Calculated properties

Within SevenNet-0 (machine-learned potential), TiMo2 (space group Cmcm, #63) is found to have a Hill-averaged shear modulus G_H of 35.11 GPa, an E_Hill of 99.43 GPa, a ν (Hill average) of 0.416, a polycrystalline P-wave velocity of 5.405 km/s, a transverse acoustic velocity v_T in polycrystalline form of 2.050 km/s and a Debye temperature from elastic constants of 275.4 K.

FrLaO2 (space group P63/mmc, #194) was studied in PET-MAD-S 1.6 (machine-learned potential), where its elastic stiffness coefficient c44 equals 17.54 GPa, its ν (Hill average) equals 0.319, its polycrystalline P-wave velocity equals 3.962 km/s, its transverse acoustic velocity v_T in polycrystalline form equals 2.043 km/s and its Debye temperature from elastic constants equals 242.6 K.

Within r²SCAN, Ni5SnSb (space group P4/mmm) (on the lattice of Pt5SnSb) is found to have a theoretical band gap E_g of 0.00 eV.

LaScInN3 (space group P2/m, #10) was studied in MACE-MPA-0 (machine-learned potential), where its atomic volume equals 14.4 Å³ per atom.

NaCaBi (space group F-43m) was studied in GGA-PBEsol (remark: doubtful), where its static dielectric constant κ equals 11.5.

eta-AuSn4 (space group Ccce, #68) (+1.6% axial strain in the [100] direction) was studied in r²SCAN, where its minimum optical phonon frequency ω_min at the Γ point (imaginary modes negative) equals 30.02 cm^-1.

Hg6S3Se2Te (space group P3m1, #156) was studied in MACE-MPA-0 (machine-learned potential), where its ΔH_f equals -0.15 eV/atom.

Ga2Te3 (space group C2/m) was studied in r2SCAN+D3(BJ), where its mean separation ⟨d⟩ between tellurium and its 3 closest neighbors equals 2.713 Å.

Within PET-OMAD-S (machine-learned potential), WRu3Cu2 (space group P4/mmm, #123) is found to have a minimum optical phonon frequency ω_min at the Γ point (imaginary modes negative) of 78.65 cm^-1.

Within GGA-PBEsol, Ta2Ag3Pd (space group Pm, #6) is found to have a DOS within ~0.4 eV of E_F of 0.558 states/eV per atom, a Hill-averaged shear modulus G_H of 62.37 GPa, an E_Hill of 168.1 GPa, a frequency of the highest optical mode at Γ in the computed cell of 196.6 cm^-1, a mixing enthalpy with respect to Cmcm TaPd2 and Cmcm TaAg2 of -13.47 meV per atom and a ν (Hill average) of 0.348.

Within GGA-PBEsol, Ca4B2O6BrCl (space group P3m1, #156) is found to have a hole effective mass m_h* harmonically averaged over directions of 1.315 m_0, a Hill-averaged shear modulus G_H of 30.03 GPa, an E_Hill of 78.02 GPa, an elastic stiffness coefficient c11 of 147.5 GPa and an elastic stiffness coefficient c12 of 54.00 GPa.

Within GGA-PBEsol, L12 TiNi3 (space group Pm-3m, #221) is found to have a ΔH_f of -0.50 eV/atom. As measured, TiNi3 (P63/mmc) has a formation enthalpy of -138.8 kJ/mol (298 K).

Within r²SCAN, orthorhombic zinc germanium dinitride (space group Pna21, #33) (under biaxial strain of +0.75% in the (001) plane) is found to have a strain energy per atom of 1.618 meV per atom and a mean in-plane normal stress in the tension-positive convention of 3.009 GPa.

Within LDA, MgK2ZnH2F4 (space group I4/mmm, #139) (remark: doubtful: it includes the strain energy of another functional's geometry) is found to have a mixing enthalpy with respect to Fm-3m MgK2ZnF6 and Fm-3m MgK2ZnH6 of -23.94 meV per atom.

Within r²SCAN, MoAl2 (space group Cmmm) (on the lattice of TaAl2) (remark: without LO-TO splitting) is found to have an ω_max(Γ) of 362 cm^-1.

Mg2Zn3Se5 (space group I4/mmm, #139) was studied in HSE (remark: doubtful), where its theoretical band gap E_g equals 0.53 eV.

dititanium trisulfide (space group Immm, #71) was studied in r²SCAN, where its theoretical band gap E_g equals 0.00 eV.

Within SevenNet-0 (machine-learned potential), GaAl3P2Sb2 (space group R3m) is found to have a ΔH_f of -0.30 eV/atom.

CaAgCuSi2 (space group I-4m2, #119) was studied in GGA-PBEsol (remark: without LO-TO splitting), where its ω_max(Γ) equals 439 cm^-1.

Within HSE, stannite Cu2CdSnTe4 is found to have a ΔH_f of -0.35 eV/atom.

Sr2CaCu (space group P4mm, #99) (in the Sr2CaAu lattice) was studied in GGA-PBEsol, where its ρ_ab (phonon-limited, 300 K) equals 28.88 μΩ cm, its phonon-induced electrical resistivity in the c direction at room temperature equals 21.76 μΩ cm, its dimensionless electron–phonon coupling λ_el-ph equals 0.277 and its conduction-electron mean free path at room temperature equals 8.922 nm.

Sc2Se3 (space group Pnma) (+3% biaxial strain in the (001) plane) was studied in GGA-PBEsol, where its minimum optical phonon frequency ω_min at the Γ point (imaginary modes negative) equals 63.04 cm^-1.

Within PET-OMat-S (machine-learned potential), V2Mn3Al (space group P4/mmm, #123) is found to have a ΔH_f of -0.31 eV/atom.

Pb2ZnO2Br2 (space group C2/m, #12) (in the Pb2ZnO2I2 lattice) was studied in HSE, where its theoretical minimum vertical band gap equals 3.515 eV.